Simulation summary

(OH + H)/Si0.5Ge0.5(100) (one Si–OH and one Ge–H per dimer, alternate sides of the row), etch step (*Ge)(*GeH)(*Si)Si(OH) + HBr(g) → (*Ge)(*GeH)(*Si)SiBr + H2O(g) (HBr replacing OH), initial coordination shell of Si: O at 1.66 Å, Si at 2.36 Å, two Ge at 2.40 and 2.47 Å, rupture of the 1.66 Å bond, supercell area 1.22 nm²
functional: HSE06-D3(BJ)//r²SCAN+rVV10 with a ωB97M-V cluster correction
remark: r2SCAN+rVV10 missed its lab check on barriers; one random arrangement of the alloy
activation barrier (from the adsorbed state): 0.66 eV
transition-state energy (relative to the separated reactants): 0.25 eV
reverse barrier (from the adsorbed products): 0.97 eV

α-cristobalite SiO2(101) with 4.9 single silanols per nm², reaction O-SiMe2(NMe2)* + NH2 → O-SiMe2(NMeCH2)* + NH3 (hydrogen abstraction by a radical; following O-H* + SiMe2(NMe2)2 → O-SiMe2(NMe2)* + HNMe2; the grafted Si is bonded to one O of the surface), 1.63 nm² cell
functional: rev-vdW-DF2//r²SCAN+rVV10
remark: not checked against measurements; depends on whether the radical takes a hydrogen bond
activation barrier (from the adsorbed state): -0.03 eV
transition-state energy (relative to the separated reactants): -0.19 eV
reverse barrier (from the adsorbed products): 0.66 eV
overall barrier (largest rise from any state to a later one, desorption included): 0.17 eV

monoclinic HfO2(001) after amination, with 3.8 bridging NH2 and 3.8 bridging OH per nm², etch step *Hf + *OH + HCl(g) → *Hf-Cl + H2O(g) (HCl turning OH into H2O), surface area of 1.06 nm² per cell
functional: r²SCAN+rVV10
remark: not checked against measurements; the surface is metastable, as it has a lower form
activation barrier (from the adsorbed state): 0.08 eV
transition-state energy (relative to the separated reactants): -0.24 eV

Si(100)-2×1:H, with a single H on every dimer atom, reaction Si-H* + Ge2H6 → Si-GeH2(GeH3)* + H2, A = 1.18 nm² per cell
functional: rev-vdW-DF2//r²SCAN+rVV10
remark: r2SCAN+rVV10 missed its lab check on barriers
activation barrier (from the adsorbed state): 2.09 eV
transition-state energy (relative to the separated reactants): 1.74 eV

amorphous Si3N4 surface with 4.3 NH2 nm⁻² and 4.3 NH nm⁻², reaction N-H* + MoCl5 → N-MoCl4* + HCl at a full inhibitor layer of 2,2,6,6-tetramethyl-3,5-heptanedione (enol) (bound by Hthd + NH2* → C11H19O2* + NH3; 1.7 per nm²), less one molecule per cell,, A = 1.16 nm² per cell
functional: optB88-vdW//r²SCAN+rVV10
remark: not checked against measurements; an unconfirmed saddle; its edge-sharing tetrahedra may be unusually reactive; one patch of a glass that a learned potential made; the adsorbed precursor is ionized, so this holds only at about one per cell; the reference layer relaxed to a lower form; the slab has a lower form
activation barrier (from the adsorbed state): 0.20 eV

uncovered W(110) surface, reaction OMe* + H* → MeOH (ligand's removal by adsorbed hydrogen; following MeOH → OMe* + H*), A = 1.13 nm² per surface cell
functional: rev-vdW-DF2//r²SCAN+rVV10
remark: not checked against measurements
activation barrier: 1.78 eV
reverse barrier (from the adsorbed products): 0.19 eV
overall barrier (largest rise from any state to a later one, desorption included): 2.35 eV

4H-SiC(000-1) with bilayer-height steps and H termination away from the reaction site, reaction SiCl4(g) → SiCl3* + Cl* (dissociative adsorption; SiCl3 goes to the C atom and Cl to the Si atom) at an atom of a step's edge and the lower terrace's nearest (bare Si and bare C), A = 2.62 nm² per surface cell
functional: HSE06-D3(BJ)//r²SCAN+rVV10
remark: r2SCAN+rVV10 missed its lab check on barriers
activation barrier (from the adsorbed state): 0.29 eV
transition-state energy (relative to the separated reactants): -0.30 eV
reverse barrier: 1.46 eV
overall barrier (largest rise from any state to a later one): 0.29 eV

(111) surface of platinum carrying 3.7 Br per nm² on the terrace, etch step *PtBr + *Br → PtBr2(g) (the Pt is an adatom, and takes Br from the terrace), surface area of 1.07 nm² per cell
functional: rev-vdW-DF2//r²SCAN+rVV10
remark: not checked against measurements; its electronic state is in doubt; other bonds change too; the saddle may be that of another motion
activation barrier: 0.10 eV
reverse barrier (from the adsorbed products): 0.55 eV